| crystal | space group | system | method | result |
|---|---|---|---|---|
| BiInO4 | Cmmm, No. 65 | -1.5% biaxial strain in the (001) plane | r2SCAN | longest distance from O to its first shell of neighbours 2.150 Å; strain normal to the (001) plane 1.199 % |
| SiO2 | C2 | +0.75% uniaxial strain along [100] | r2SCAN | longest distance from O to its first shell of neighbours 1.635 Å; mean transverse strain -0.261 % |
| BiLa3O12Sc4 | P1, No. 1 | +2% biaxial strain in the (001) plane | r2SCAN | longest distance from O to its first shell of neighbours 2.487 Å; strain normal to the (001) plane -1.343 % |
| O4PdSe | C2/c, No. 15 | +2.4% uniaxial strain along [100] | PBEsol | longest distance from O to its first shell of neighbours 1.684 Å; mean transverse strain -1.437 % |
| CuNbO3 | C2/m, No. 12 | +1.5% biaxial strain in the (100) plane | r2SCAN | longest distance from O to its first shell of neighbours 2.066 Å; strain normal to the (100) plane -0.605 % |
| O3W | Pbcm, No. 57 | +1.5% uniaxial strain along [100] | HSE06 | longest distance from O to its first shell of neighbours 1.885 Å |
| YInGe2O7 | C2 | -2% biaxial strain in the (001) plane | r2SCAN | longest distance from O to its first shell of neighbours 1.757 Å; strain normal to the (001) plane 2.241 % |
| O12Sc5WY | P1, No. 1 | +1% biaxial strain in the (001) plane | r2SCAN | longest distance from O to its first shell of neighbours 2.324 Å; strain normal to the (001) plane -0.921 % |
| AuBiOTe | Cmme | at 4.5 GPa | HSE06 | longest distance from O to its first shell of neighbours 2.341 Å; change in volume -5.005 % |
| Cs3O2S2Ta | Imm2, No. 44 | at 1.5 GPa | r2SCAN | longest distance from O to its first shell of neighbours 1.804 Å; change in volume -11.68 % |
| R-Nb2O5 | C2/m, No. 12 | +3.6% shear strain between [010] and [001] | r2SCAN | longest distance from O to its first shell of neighbours 2.198 Å |
| AlIrLi2O4 | P2/m, No. 10 | -1% biaxial strain in the (100) plane | r2SCAN | longest distance from O to its first shell of neighbours 2.267 Å; strain normal to the (100) plane 0.565 % |